{"formula": "[Sn(C6H5O7)(H2O)]⁻(aq)", "case": "seesaw, singlet, ligand bound by 1 alcohol O and 2 carboxyl O, protonated at carboxyl O; ligand, in any protonation state: citrate", "xc": "B3LYP-D4/C-PCM with 12 explicit outer waters", "mean bond length from Sn to the ligand's alcohol O [Å]": 2.141, "mean bond length from Sn to the ligand's carboxyl O [Å]": 2.317, "mean bond length from Sn to water [Å]": 2.462, "number of hydrogen bonds donated to the outer waters": 2, "number of hydrogen bonds accepted from the outer waters": 8}